Simulation summary

Task: estimate the r²SCAN+rVV10 result for Si₂Cl₆ on O-terminated TiN(111), with 1 ML O in the next-layer N sites and 1/3 of the O atoms capped by H (1.08 intact molecules per nm²) (remark: an idealized termination).
Answer: net QTAIM charge of the adsorbate 0.01 e and work function change upon adsorption 0.17 eV

Task: estimate the r²SCAN+rVV10 result for octafluorocyclobutane adsorbed on bare Si(100), with buckled dimers (p(2×2)) (0.85 intact molecules per nm²) (remark: at best metastable, as a reacted form is lower in r2SCAN+rVV10).
Answer: net QTAIM charge of the adsorbate -0.08 e and adsorbate-induced shift of the vacuum level -0.11 eV

Task: estimate the r²SCAN+rVV10 result for SiBr4 adsorbed on bare Ru(0001) (coverage 0.99 per nm², intact) (remark: at best metastable, as a reacted form is lower in r2SCAN+rVV10).
Answer: net QTAIM charge of the adsorbate -0.13 e and work function change upon adsorption -1.00 eV

Task: estimate the rev-vdW-DF2 result for MoO2Cl2 adsorbed on Mo(321) precovered with 10.8 O per nm² (1.11 nm² cell) (remark: the layer rearranges into a higher form than its reference, and a lower one may exist; an adsorbed state may be short-lived).
Answer: net atoms-in-molecules (AIM) charge of the adsorbate -1.82 e, adsorption-induced work function change 0.38 eV and maximum harmonic vibrational wavenumber of the adsorbate 539 cm-1

Q: What does r²SCAN+rVV10 give for EtSH adsorbed on bare Si0.5Ge0.5(100), with buckled dimers (p(2×2)) (0.82 intact molecules per nm²) (remark: one random arrangement of the alloy)?
A: The net QTAIM charge of the adsorbate is -0.03 e and the adsorbate-induced shift of the vacuum level is -0.68 eV.

Q: What does r²SCAN+rVV10 give for Co(CO)₃(NO)(ads) on surface-fluorinated monoclinic-phase HfO₂(-111) with 18.3 F per 100 Å² (0.76 intact molecules per nm²) (remark: the surface is metastable, as it has a lower form)?
A: The net QTAIM charge of the adsorbate is 0.02 e and the adsorbate-induced shift of the vacuum level is -0.11 eV.

Q: What does rev-vdW-DF2 give for IrF adsorbed on Ir(111) precovered with 16.5 Si per nm² (1.03 nm² cell) (remark: the surface itself rearranges; the layer rearranges into a lower form than its reference; the layer is metastable)?
A: The net atoms-in-molecules (AIM) charge of the adsorbate is -1.72 e, the adsorption-induced work function change is 0.57 eV and the maximum harmonic vibrational wavenumber of the adsorbate is 568 cm-1.

Q: What does r²SCAN+rVV10 give for adsorption structure of SO₂ on unterminated cubic TaN(100), distorted (0.65 intact molecules per nm²) (remark: distant slab atoms move, so it may depend on the cell's size; the thin slab distorts; the surface is metastable, as it has a lower form)?
A: The net QTAIM charge of the adsorbate is -1.26 e and the work function change upon adsorption is 0.44 eV.

Q: What does r²SCAN+rVV10 give for H₂S-adsorbed α-quartz SiO₂ (0001) surface, 9.7 geminal silanol groups/nm² (0.70 intact molecules per nm²)?
A: The net QTAIM charge of the adsorbate is 0.02 e and the adsorbate-induced shift of the vacuum level is -0.07 eV.

Q: What does r²SCAN+rVV10 give for iPrCpH adsorbed on hydroxylated α-Al2O3(0001), with 15.3 bridging OH per nm² (0.73 intact molecules per nm²)?
A: The net QTAIM charge of the adsorbate is 0.03 e and the adsorbate-induced shift of the vacuum level is 0.11 eV.

Task: estimate the rev-vdW-DF2 result for HCO adsorbed on Si-terminated NbSi2(10-12).
Answer: net atoms-in-molecules (AIM) charge of the adsorbate -1.81 e, Δφ on adsorption at 1.53 nm² per adsorbate -0.09 eV and maximum harmonic vibrational wavenumber of the adsorbate 2999 cm-1

Task: estimate the rev-vdW-DF2 result for CH2CHCC adsorbed on Mo/N-terminated β-Mo2N(001) (remark: the program warned about an electronic state).
Answer: net atoms-in-molecules (AIM) charge of the adsorbate -1.52 e, Δφ on adsorption at 1.08 nm² per adsorbate 0.13 eV and maximum harmonic vibrational wavenumber of the adsorbate 2998 cm-1